Calculated properties

crystal, symmetry, case, theory, remark, result
hexagonal KSr2AsCl2, "P-6m2, #187", -, PBE+D3(BJ), -, softest optical mode frequency at q = 0 (negative if unstable) 50.10 cm-1
cubic Ag3Bi, "Pm-3m, #221", -, PET-OMAD-S (machine-learned potential), -, softest optical mode frequency at q = 0 (negative if unstable) 70.77 cm-1
Hg2SSe, R-3m, -, PET-OMAD-S (machine-learned potential), -, softest optical mode frequency at q = 0 (negative if unstable) -93.51 cm-1
hexagonal ordered Si0.5Ge0.5, "P-6m2, #187", "ε_[11-20] = -1.6%, uniaxial", Tersoff (force field), -, softest optical mode frequency at q = 0 (negative if unstable) 84.55 cm-1
NiAs-type NiTe, -, +0.5% (0001) biaxial strain, MACE-MPA-0 (machine-learned potential), -, softest optical mode frequency at q = 0 (negative if unstable) 79.56 cm-1
monoclinic AuAgTe4, "P2/c, #13", "ε_[010] = +1.5%, uniaxial", PBEsol, -, softest optical mode frequency at q = 0 (negative if unstable) 46.95 cm-1
TiRu6Ge3Si3, P3m1, -, MACE-MPA-0 (machine-learned potential), -, softest optical mode frequency at q = 0 (negative if unstable) -129.2 cm-1
cubic CsPbF3, Pm-3m, -, PBE, doubtful, softest optical mode frequency at q = 0 (negative if unstable) 50.82 cm-1
hexagonal In3I2Br, "P-6m2, #187", -, PBE, -, softest optical mode frequency at q = 0 (negative if unstable) 23.63 cm-1
rhombohedral NaInSe2, "R-3m, #166", "ε_[1-100] = +2.4%, uniaxial", revPBE+D3(BJ), -, softest optical mode frequency at q = 0 (negative if unstable) 100.4 cm-1
La2YScO6, P3m1, -, PBE, -, softest optical mode frequency at q = 0 (negative if unstable) 52.34 cm-1; ⟨ε∞⟩ 4.874; directionally averaged long-wavelength refractive index 2.208; linear birefringence (e-ray index minus o-ray index) -0.039
VFeTiO5, Cm, -, PET-OMat-S (machine-learned potential), -, softest optical mode frequency at q = 0 (negative if unstable) 125.5 cm-1
trigonal MgSnN2, "P3m1, #156", -, RPBE, -, softest optical mode frequency at q = 0 (negative if unstable) 125.5 cm-1
R8 Si, "R-3, #148", -, PET-OMAD-S (machine-learned potential), -, softest optical mode frequency at q = 0 (negative if unstable) 115.2 cm-1
Ge2Al2S5, P-3m1, -, LDA, -, softest optical mode frequency at q = 0 (negative if unstable) -47.46 cm-1
tetragonal InGa2Sb3, "I-4m2, #119", -1.2% (100) biaxial strain, PET-OMAD-S+D3(BJ) (machine-learned potential), -, softest optical mode frequency at q = 0 (negative if unstable) 36.64 cm-1
2H-WSe2, -, "uniaxial strain ∥ [0001]: -3.6%, transverse dimensions constant", PBE+D3(BJ), -, softest optical mode frequency at q = 0 (negative if unstable) 34.35 cm-1; ⟨ε∞⟩ 14.02
dhcp Al, P63/mmc, -, r2SCAN, -, softest optical mode frequency at q = 0 (negative if unstable) 96.55 cm-1
rhombohedral Mg6WSeO12, "R-3, #148", -, PET-OMAD-S (machine-learned potential), -, softest optical mode frequency at q = 0 (negative if unstable) 129.9 cm-1
zinc-blende GaAs, F-43m, +2% biaxial strain in the (110) plane, PBE+D3, -, softest optical mode frequency at q = 0 (negative if unstable) 247.9 cm-1
wurtzite MgO, -, using the ZnO cell parameters, PET-OMat-S (machine-learned potential), -, softest optical mode frequency at q = 0 (negative if unstable) 179.8 cm-1
L12 PtNi3, "Pm-3m, #221", under 6 GPa, PBE, -, softest optical mode frequency at q = 0 (negative if unstable) 158.6 cm-1
trigonal Sn2GeC, "P3m1, #156", -, LDA, -, softest optical mode frequency at q = 0 (negative if unstable) 42.79 cm-1
rhombohedral SrAl2SnO6, "R32, #155", -, rigid-ion Morse (force field), -, softest optical mode frequency at q = 0 (negative if unstable) -171.4 cm-1
cubic Be2C, "Fm-3m, #225", -, AM05, -, softest optical mode frequency at q = 0 (negative if unstable) 660.4 cm-1
PdCd2, I4/mcm, -, SevenNet-0 (machine-learned potential), -, softest optical mode frequency at q = 0 (negative if unstable) 51.78 cm-1
SiGe7, Amm2, "+2% uniaxial strain along [010], other dimensions held", PBE, -, softest optical mode frequency at q = 0 (negative if unstable) 61.16 cm-1
cubic RePdAgIn, "F-43m, #216", under 4 GPa, PET-OMat-S (machine-learned potential), -, softest optical mode frequency at q = 0 (negative if unstable) 100.2 cm-1
wurtzite InBi, -, -, PBEsol, -, softest optical mode frequency at q = 0 (negative if unstable) 17.63 cm-1
monoclinic Al6P2As3Sb, "Cm, #8", "ε_[001] = +1.6%, uniaxial", GFN1-xTB (tight binding), -, softest optical mode frequency at q = 0 (negative if unstable) 49.22 cm-1
tetragonal TiIn, "P4/mmm, #123", -, PBEsol, -, softest optical mode frequency at q = 0 (negative if unstable) 172.6 cm-1
orthorhombic TiSiO4, "Cmmm, #65", +0.8% (010) biaxial strain, PBE, -, softest optical mode frequency at q = 0 (negative if unstable) -96.94 cm-1